DFT results

Q: What does DFT-r2SCAN give for trigonal Sn2AuPt2Te2 [P-3m1]?
A: The crystal density is 10.84 g/cc, the ΔE vs. competing phases is 92 meV atom⁻¹, the cohesive energy (E_coh) is 4.09 eV per atom and the DOS at the Fermi level is 0.37 per eV per atom.

Q: What does r2SCAN+rVV10 give for rhombohedral Sn2PbGeTe4 [R3m]?
A: The E_f is -0.26 eV per atom.